Simulation summary

- trigonal Mn2Ga2Si (space group P-3m1), neutral gallium vacancy, Ga-rich: DFT-r2SCAN (remark: ends as Mn on Ga's site beside a vacancy of Mn) energy of formation 1.1 eV
- calcite-type AlBO3 (space group R-3c), (01-12) surface, ending in half a plane of BO over O, from the bulk band edges: DFT-r2SCAN E_vac − E_CBM 2.0 eV
- VCr2C2 (space group Cmcm), (130) surface, ending in V over C: DFT-r2SCAN mean in-plane tensile surface stress 3.0 N/m
- orthorhombic SiP (space group Cmc21), O on P's site, site 4a at 0 0.11 0.35, in the growth that favours it most: r²SCAN+rVV10 with HSE06 band edges defect formation enthalpy with the Fermi energy at midgap 2.63 eV
- monoclinic ZnInGeAs3 (space group Cm), indium antisite on the zinc site: r²SCAN+rVV10 with HSE06 band edges (remark: further charges may be stable) E(+1/0) - E_VBM 0.30 eV, donor ionization energy (+1/0) 0.00 eV
- monoclinic Ta2NiSe7 (space group C2/m), Ni_Ta + Ta_Ni antisite pair, charge: 0: r²SCAN+rVV10 formation energy of a close antisite pair 1.44 eV
- rhombohedral Y6WO12 (space group R-3), carbon-for-oxygen substitution, site 18f at 0.04 0.18 0.89: r²SCAN with HSE06 band edges (remark: further charges may be stable) zero-phonon transition energy for hole capture by the q = -2 defect 2.36 eV, relaxation energy for hole capture in charge state -2 0.93 eV, average vibrational quantum for hole capture by a center of charge -2 57 meV, lower bound to the Huang-Rhys S factor for hole capture at a centre in charge state -2 16.4, classical activation barrier to radiationless hole capture at a centre of charge -2 0.54 eV, free-to-bound emission peak (radiative hole capture, initial q = -2) 1.42 eV
- hexagonal La5Ru19P12 (space group P-62m), (11-20) surface plane, top layer 2 P, then 2 P and 2 Ru: DFT-r2SCAN E_vac − EF 4.8 eV